| Crystal | System | Functional | Remark | ¹⁷O quadrupolar coupling constant C_Q [MHz] | Asymmetry parameter of the nuclear quadrupole interaction |
|---|---|---|---|---|---|
| amorphous InGaZnO4 of low density (5.53 g/cm³) | O atom (neighbours Zn at 1.93 Å (which has 4 O), In at 2.05 Å (4 O), In at 2.21 Å (5 O), In at 2.59 Å (5 O); 3.42 Å from the defect) at an O vacancy holding one H (charge +1; as H on metal; the missing O was bonded to 2 In and 1 Ga; nearest metals In at 2.1 Å, In at 2.2 Å, Ga at 2.9 Å, Zn at 3.8 Å and Zn at 4.1 Å) | LAK on r2SCAN geometries | such values missed their lab check; a learned potential made the glass | 3.76 | 0.19 |